Simulation summary

## a-InGaZnO₄ (cooling rate 3 K/ps), O atom (bonded to 1 Ga and 3 Zn; 2.72 Å from the defect) at an O vacancy holding one H (charge +1; as H on metal; the missing O was bonded to 1 Ga and 3 Zn; nearest metals Ga at 1.8 Å, Zn at 1.9 Å, Zn at 2.9 Å, Zn at 3.1 Å and Ga at 3.3 Å)
HSE06 on r²SCAN geometries results
remark: such values missed their lab check; a learned potential made the glass; includes a lasting rearrangement of the glass
¹⁷O quadrupole coupling constant (C_Q): 1.81 MHz